tetragonal Co<sub>5</sub>V<sub>2</sub>Ta (I4/mmm) | r2SCAN meta-GGA | mean Bader charge (Ta) 1.10 e | mean Bader charge (V) 0.96 e | mean Bader charge (Co) -0.61 e
tetragonal Al<sub>4</sub>Ga<sub>3</sub>InBa<sub>2</sub> (P-4m2) | r2SCAN meta-GGA | mean Bader charge (Ba) 1.18 e | mean Bader charge (In) -0.85 e | mean Bader charge (Ga) -1.32 e | mean Bader charge (Al) 0.61 e
monoclinic SnAg<sub>4</sub>Pd (C2/m) | r2SCAN meta-GGA | mean Bader charge (Pd) -0.32 e | mean Bader charge (Ag) -0.02 e | mean Bader charge (Sn) 0.41 e
monoclinic C<sub>5</sub>H<sub>13</sub>ClN<sub>2</sub>O (P2<sub>1</sub>) | r2SCAN+rVV10 | mean Bader charge (C) 0.37 e | mean Bader charge (H) 0.20 e | mean Bader charge (O) -1.26 e | mean Bader charge (N) -1.23 e | mean Bader charge (Cl) -0.77 e
tetragonal neodymium hydride oxide (NdHO) (P4/nmm) | r2SCAN meta-GGA | mean Bader charge (Nd) 2.10 e | mean Bader charge (O) -1.42 e | mean Bader charge (H) -0.69 e
orthorhombic CuCa<sub>2</sub>GeSi<sub>2</sub> (Fmmm) | r2SCAN meta-GGA | mean Bader charge (Ca) 1.41 e | mean Bader charge (Cu) -0.55 e | mean Bader charge (Ge) -1.04 e | mean Bader charge (Si) -0.61 e
trigonal AlInF<sub>6</sub> (P-31c) | r2SCAN meta-GGA | mean Bader charge (In) 2.27 e | mean Bader charge (Al) 2.65 e | mean Bader charge (F) -0.82 e
tetragonal Pb<sub>2</sub>MgEu (P4/mmm) | r2SCAN meta-GGA | mean Bader charge (Eu) 1.15 e | mean Bader charge (Mg) 1.14 e | mean Bader charge (Pb) -1.14 e
monoclinic Pd<sub>3</sub>AgSe<sub>6</sub> (P2<sub>1</sub>/m) | r2SCAN meta-GGA | mean Bader charge (Ag) 0.38 e | mean Bader charge (Pd) 0.25 e | mean Bader charge (Se) -0.19 e
TiNiIrGa (I-4m2) | r2SCAN meta-GGA | mean Bader charge (Ti) 1.49 e | mean Bader charge (Ni) -0.29 e | mean Bader charge (Ir) -1.49 e | mean Bader charge (Ga) 0.30 e
triclinic C<sub>20</sub>H<sub>15</sub>NO<sub>3</sub> (P-1) | r2SCAN+rVV10 | mean Bader charge (C) 0.15 e | mean Bader charge (H) 0.14 e | mean Bader charge (O) -1.24 e | mean Bader charge (N) -1.33 e
monoclinic C<sub>4</sub>H<sub>5</sub>CdN<sub>2</sub>O<sub>4</sub>P (P2<sub>1</sub>/c) | r2SCAN+rVV10 | mean Bader charge (Cd) 1.42 e | mean Bader charge (C) 0.41 e | mean Bader charge (P) 3.70 e | mean Bader charge (O) -1.45 e | mean Bader charge (N) -1.28 e | mean Bader charge (H) 0.31 e
Ni2Pt8Cu (C2/m) | r2SCAN meta-GGA | mean Bader charge (Ni) 0.52 e | mean Bader charge (Pt) -0.19 e | mean Bader charge (Cu) 0.47 e
tetragonal Mg<sub>2</sub>YSi<sub>2</sub> (I4/mmm) | r2SCAN meta-GGA | mean Bader charge (Y) 1.60 e | mean Bader charge (Mg) 1.52 e | mean Bader charge (Si) -2.31 e
tetragonal Bi<sub>2</sub>La<sub>7</sub>SbN<sub>2</sub> (I4/mmm) | r2SCAN+rVV10 | mean Bader charge (La) 1.28 e | mean Bader charge (Bi) -1.75 e | mean Bader charge (Sb) -1.87 e | mean Bader charge (N) -1.81 e
cubic MoSrBa<sub>2</sub>O<sub>6</sub> (Fm-3m) | r2SCAN meta-GGA | mean Bader charge (Ba) 1.62 e | mean Bader charge (Sr) 1.57 e | mean Bader charge (Mo) 2.90 e | mean Bader charge (O) -1.28 e
triclinic Ba<sub>2</sub>MnAs<sub>2</sub>O<sub>8</sub> (P-1) | r2SCAN+U | mean Bader charge (Ba) 1.67 e | mean Bader charge (Mn) 1.55 e | mean Bader charge (As) 2.78 e | mean Bader charge (O) -1.31 e
orthorhombic ZnPdIr<sub>2</sub>Mg<sub>2</sub>Y<sub>3</sub> (Amm2) | r2SCAN meta-GGA | mean Bader charge (Y) 1.65 e | mean Bader charge (Mg) 1.43 e | mean Bader charge (Ir) -2.63 e | mean Bader charge (Pd) -2.38 e | mean Bader charge (Zn) -0.17 e
monoclinic Ta<sub>2</sub>PaLiO<sub>8</sub> (C2/m) | r2SCAN meta-GGA | mean Bader charge (Li) 0.92 e | mean Bader charge (Pa) 3.03 e | mean Bader charge (Ta) 3.02 e | mean Bader charge (O) -1.25 e
tetragonal Rb<sub>2</sub>N<sub>3</sub>I (P4/mbm) | r2SCAN+rVV10 | mean Bader charge (Rb) 0.84 e | mean Bader charge (N) -0.29 e | mean Bader charge (I) -0.80 e
trigonal MoVTaO<sub>6</sub> (P-31c) | r2SCAN+U | mean Bader charge (Ta) 2.99 e | mean Bader charge (V) 1.97 e | mean Bader charge (Mo) 2.42 e | mean Bader charge (O) -1.23 e
triclinic C<sub>12</sub>H<sub>15</sub>ClN<sub>2</sub>O<sub>5</sub> (P-1) | r2SCAN+rVV10 | mean Bader charge (C) 0.33 e | mean Bader charge (H) 0.36 e | mean Bader charge (O) -1.27 e | mean Bader charge (N) -1.36 e | mean Bader charge (Cl) -0.24 e
hexagonal SnAlCu<sub>6</sub> (P-6m2) | r2SCAN meta-GGA | mean Bader charge (Cu) -0.27 e | mean Bader charge (Al) 1.32 e | mean Bader charge (Sn) 0.30 e
orthorhombic In<sub>3</sub>ZnY<sub>2</sub> (Fmmm) | r2SCAN meta-GGA | mean Bader charge (Y) 1.47 e | mean Bader charge (Zn) -0.51 e | mean Bader charge (In) -0.81 e
tetragonal CdK<sub>2</sub>Br<sub>2</sub>F<sub>2</sub> (I4/mmm) | r2SCAN+rVV10 | mean Bader charge (K) 0.86 e | mean Bader charge (Cd) 1.31 e | mean Bader charge (Br) -0.70 e | mean Bader charge (F) -0.82 e
Ti2VO5(OH) (P21/c) | r2SCAN+U | mean Bader charge (Ti) 2.40 e | mean Bader charge (V) 2.00 e | mean Bader charge (O) -1.24 e | mean Bader charge (H) 0.63 e
tetragonal Y<sub>5</sub>SiBi<sub>4</sub> (I4/m) | r2SCAN+rVV10 | mean Bader charge (Y) 1.69 e | mean Bader charge (Si) -2.01 e | mean Bader charge (Bi) -1.61 e
rhombohedral YbUB<sub>2</sub>O<sub>6</sub> (R-3) | r2SCAN+U | mean Bader charge (Yb) 1.99 e | mean Bader charge (U) 2.53 e | mean Bader charge (B) 2.41 e | mean Bader charge (O) -1.56 e
tetragonal BiPd<sub>9</sub>Mg<sub>2</sub> (P4/mmm) | r2SCAN meta-GGA | mean Bader charge (Mg) 1.62 e | mean Bader charge (Pd) -0.44 e | mean Bader charge (Bi) 0.72 e
triclinic KO<sub>8</sub> (P1) | r2SCAN+rVV10 | mean Bader charge (K) 0.91 e | mean Bader charge (O) -0.11 e
tetragonal CuRh<sub>5</sub>Mg<sub>2</sub>Si<sub>2</sub> (P4/mbm) | r2SCAN meta-GGA | mean Bader charge (Mg) 1.64 e | mean Bader charge (Rh) -1.09 e | mean Bader charge (Cu) 0.06 e | mean Bader charge (Si) 1.06 e
orthorhombic Sn<sub>2</sub>In<sub>2</sub>La (Cmcm) | r2SCAN meta-GGA | mean Bader charge (La) 1.30 e | mean Bader charge (In) -0.13 e | mean Bader charge (Sn) -0.52 e